Computed values

Calculations on the (10-11) surface of TiS [P63/mmc] (ending in half a plane of Ti over S) with r2SCAN yield a tensile surface stress τ averaged over in-plane directions of -0.1 N/m.
With r2SCAN, we obtain for the (100) surface of Fe2VSi [Fm-3m] (ending in half a plane of Fe over VSi) a tensile surface stress τ averaged over in-plane directions of 3.4 N/m.
Calculations on ZnSe₂O₅(110) [Pbcn] (O termination above Zn) with r2SCAN yield a tensile surface stress τ averaged over in-plane directions of 0.6 N/m.
With r2SCAN, we obtain for CrB-type PtZr(001) (PtZr termination above PtZr) a tensile surface stress τ averaged over in-plane directions of 1.8 N/m.